First-principles data

alpha-MnAs (P63/mmc)
functional: r²SCAN+rVV10
a-axis lattice constant: 3.730 Å
lattice constant c: 5.670 Å
experimental value: a = 3.72 Å (hP4)